Computed values

| formula | space group | system | method | remark | result |
|---|---|---|---|---|---|
| intact O2 molecule in the interstitial space of amorphous In–Ga–Zn oxide (In/Ga/Zn = 1/4/1) | - | void-adjacent site average | HISS | a learned potential made the glass; not checked against measurements, and a related check on crystals missed | (0/2−) thermodynamic transition level below the conduction band edge 1.19 eV; (0/1−) thermodynamic transition level below the conduction band edge 1.31 eV; (1−/2−) thermodynamic transition level below the conduction band edge 1.08 eV |
| reaction 21/2 [AlH(CH3)2]2(g) + 3 [CuI]3(g) → Cu9Al4(s) + 8 Al(CH3)3(g) + 9 Al(CH3)2I(g) + 21/2 H2(g) | - | - | ωB97M(2) with measured sublimation enthalpies and rev-vdW-DF2's formation energy of the solid | the same calculation in ωB97M-V missed its lab check | enthalpy of reaction at 298 K -1.26 eV |
| CoFe | Pm-3m | in tension along [111], other stresses relaxed | PBEsol | past the first instability in PBEsol | Co-Fe bond length (most elongated bond of this type) under a tensile strain of 35% 3.276 Å |
| Ga-Zn-O in the amorphous phase (Ga:Zn at. ratio 1:5) | - | O atom (bonded to 1 Ga and 2 Zn; 2.75 Å from the defect) at an O vacancy holding two H (charge 0; as two H on metals; the missing O was bonded to 1 Ga and 3 Zn; nearest metals Ga at 1.6 Å, Zn at 2.1 Å, Zn at 2.2 Å, Zn at 3.0 Å and Zn at 3.5 Å) | LAK on r2SCAN geometries | such values missed their lab check; a learned potential made the glass; includes a lasting rearrangement of the glass; the sign means little, as η is near 1 | ¹⁷O QCC (C_Q) 4.36 MHz |
| In-Zn-O in the amorphous phase (In:Zn at. ratio 1:2) | - | Zn atom (bonded to 4 O; 3.43 Å from the defect) at an O vacancy holding one H (charge -1; as H on metal; the missing O was bonded to 3 In and 1 Zn; nearest metals In at 2.2 Å, In at 2.2 Å, Zn at 2.3 Å, In at 2.3 Å and In at 3.1 Å) | r2SCAN | not checked against measurements; a learned potential made the glass; it may ionize in a larger cell; metals trap two of the electrons, and in HSE06 such forms are almost never as stable as charge +1; without the cell's charged background, about 0.2 eV higher per unit of positive charge; with the core hole its sign may differ | ΔEB(Zn 1s, initial state) with respect to the pristine-film Zn average -0.13 eV; initial-state chemical shift of the Zn 1s XPS binding energy from the same atom's defect-free value 0.04 eV |
| one B atom on free-standing monolayer 1H-MoS2 with two S vacancies, one in each face and as close as they can be | - | - | RPBE-D3(0) on r2SCAN+rVV10 geometries | r2SCAN+rVV10 missed the one such barrier measured; bonds of the sheet break open; partly strain, at r2SCAN+rVV10's lattice constant | TS energy for crossing the sheet (free-atom reference) -4.53 eV; ETS for crossing the sheet vs an adatom on the pristine sheet -1.77 eV |
| amorphous As2Se3 | - | reaction Se-Se + HF → Se-F + H-Se of one molecule with one Se-Se bond, at one 2.33 Å bond picked as typical, with the attacked Se bonded to 1 Se and 1 As, and the leaving Se to 1 Se and 1 As at an angle of 103° to the bond, with the molecule beside it, before it reacts | r2SCAN+rVV10 | a learned potential made the glass | d(Se_attacked–Se_leaving) 2.33 Å; distance between the attacked Se and the F of the molecule 3.48 Å; interatomic distance between the reacting molecule's F and the migrating H 0.97 Å; leaving Se–transferred H separation 3.28 Å |
| ferroelectric orthorhombic HfO2 | - | substitutional F on the O site neighboring substitutional F on the O site (F_O–F_O), charge +1, spin 1/2, on the O site with 3 Hf at a mean 2.10 Å and the O site with 3 Hf at a mean 2.10 Å, about C1 symmetry, nucleus: Hf with 7 O at 2.04 to 2.27 Å, 5.8 Å from the atom with the most spin | HSE06 | hardly checked against measurements for such a metal; this charge is never the stable one; the electron may be partly the host's own; the orbital term is left out, and may be large; the isotropic part lacks core polarization | ¹⁷⁷Hf HFC principal value Aii (lowest in magnitude) 13.6 MHz; ¹⁷⁷Hf A-tensor eigenvalue of intermediate magnitude 13.9 MHz; hafnium-177 hyperfine interaction tensor eigenvalue farthest from zero 15.0 MHz |
| interstitial O near the interface of SiO2 on Si0.5Ge0.5(001) strained to Si | - | 1.7 Å into the Si0.5Ge0.5 from interface 1, bonded to 2 Si at charge 0, bonded to 3 Si at charge -2, Fermi level at the VBM of Si0.5Ge0.5, against O2 molecules | HISS | one site in one model; its depth differs with its charge; not checked against measurements | defect formation energy E_f for q = -1 0.27 eV; defect formation energy E_f for q = -2 1.03 eV |
| Rh | No. 225 | randomly distributed substitutional Mg on Rh sites, concentration of 5.8 per 100 host sites | r2SCAN on PBEsol geometries | - | density of states at the Fermi level 1.1 states/(eV atom) |
| gas-phase InCl3 + BBr3 ligand-exchange product complex before dissociation into InBrCl2 and BBr2Cl | - | multiplicity = 1 | PBE0-D3(BJ)//ωB97X-D3(BJ) | not checked against measurements | enthalpy change from the free reactants at 298 K -61.3 kJ/mol |
| 2H-WSe2 (P63/mmc) with 6.25% of the Se atoms replaced by Te (2.0×10²¹ cm⁻³) | - | bulk layered structure, periodically repeated neutral impurities, r2SCAN+rVV10 lattice of the pure host, spin-orbit coupling not included | r2SCAN on r2SCAN+rVV10 geometries | not checked against measurements | ΔEC on doping, lowest sublevel of the split edge -0.047 eV; unfolding weight of the lowest-energy CBM sublevel 82 %; E(2nd-lowest split CBM level, doped) − E_CBM(undoped) 0.022 eV; unfolded spectral weight of the second-lowest component of the split conduction band minimum 10 % |